Crystal	Symmetry	Case	Method	d_min(Bi–P), q = +2 [Å]	Displacement of Bi from the lattice site in charge state +2 [Å]	d_min(Bi–P), q = +1 [Å]	Displacement of Bi from the lattice site in charge state +1 [Å]	d_min(Bi–P), q = 0 [Å]	Displacement of Bi from the lattice site in charge state 0 [Å]
tetragonal AlInP₂	P-4m2	Bi incorporated on the In sublattice	DD-RSH-CAM	2.58	0.02	2.66	0.01	2.72	0.01